[r2SCAN] Cl₂FSb in P2₁/c: volume = 26.3 Å^3/atom
[r²SCAN+U] VOF2 in Cc: calculated Eg (direct) = 1.31 eV
[r²SCAN+rVV10] Al₂Sn₂Y₃ in Immm: G-modulus = 48 GPa, modulus of elasticity = 118 GPa
[r2SCAN] Ag₅Li₅Mg₂ in C2/m: bulk modulus K = 44 GPa
[r2SCAN] CaNbO₆SrTi in F-43m: calculated band-gap energy = 0.00 eV
[r2SCAN] OSc₃Zr in R3m: G-modulus = 43 GPa, modulus of elasticity = 111 GPa
[r2SCAN] Ca₂Ga₂O₅ in Ima2: bulk modulus K = 145 GPa
[r2SCAN] Ba₂Li₃N₄Ta in C2/c: ρ = 5.73 g/cm³, formation energy with respect to competing phases = -9 meV per atom, cohesive energy = 4.62 eV atom⁻¹
[a model fitted to full electron-phonon transport (PBEsol, on bands fitted to HSE06's)] As₃Ga₄P in P-43m: optimized power factor S²σ for electron doping (directional mean, model calibrated on full matrix elements) = 21 μW/(cm K²)
[PBEsol, with HSE06's band energies] chalcopyrite-type CuN₂P: relative contribution of acoustic phonons to the resistivity for conduction electrons, to the nearest 5 per cent = 5 %, electron momentum relaxation time = 160 fs, mobility of electrons along the most favourable axis, calculated with full matrix elements = 750 cm²/(V s), n-type Seebeck coefficient magnitude predicted by that model for 10¹⁸ carriers/cm³ = 320 uV/K, HSE06 electron DOS effective mass = 0.39 m_e, electron mobility perpendicular to the c axis in a tetragonal, trigonal or hexagonal crystal = 750 cm²/(V s)
[HSE06] TiO(SO4) in Pnma: enthalpy of formation = -2.15 eV atom⁻¹; vs expt.: TiO(SO4) (phase not stated): formation enthalpy -1637 kJ/mol (298 K)
[r²SCAN, intrinsic part, bands filled at 300 K] In3Te4 in R-3m: r²SCAN intrinsic SHC for a spin current polarized along its flow direction = 7 ħ/e S/cm, spin Hall conductivity (r2SCAN) = 14 ħ/e S/cm